Cr2 In1 Mo3 V6 (space group Immm), at 6 GPa; r2SCAN+SOC; average DOS within approximately ±0.4 eV of the Fermi level 0.750 states/eV per atom
Cu2 Ir4 Ti1 Zr1 (space group P4/mmm), at 8 GPa; GGA-PBEsol; average DOS within approximately ±0.4 eV of the Fermi level 0.689 states/eV per atom
Ag12 Bi1 Pb1 Sn2 (space group I4/mmm); optB88-vdW; average DOS within approximately ±0.4 eV of the Fermi level 0.295 states/eV per atom
Ag9 Al5 Si1 (space group R3); r²SCAN; average DOS within approximately ±0.4 eV of the Fermi level 0.215 states/eV per atom
Ga1 Mn6 Si5 Zr1 (space group P6̄m2); optB88-vdW; average DOS within approximately ±0.4 eV of the Fermi level 0.751 states/eV per atom; spin polarization near the Fermi level 27.89 %; maximum local spin moment 1.743 μ_B
Au1 Cu1 Pd2 Sn4 (space group P312); r2SCAN+SOC; average DOS within approximately ±0.4 eV of the Fermi level 0.350 states/eV per atom; ΔE vs. P3̄m1 order 10.19 meV/atom
Ti2Re2S7Te (space group Pm), on the lattice of W2Re2S7Te; r2SCAN+rVV10; average DOS within approximately ±0.4 eV of the Fermi level 0.314 states/eV per atom
MgY2Ni9 (space group R3m), -0.75% biaxial strain in the (10-10) plane; r²SCAN; average DOS within approximately ±0.4 eV of the Fermi level 0.819 states/eV per atom; spin polarization near the Fermi level -39.36 %; maximum local spin moment 0.410 μ_B